First-principles data

compound, symmetry, theory, L*, a*, colour coordinate b*, C*_ab
ZrPd2Si2, Cmc21, DFT (r2SCAN), 74, 1, 3, 4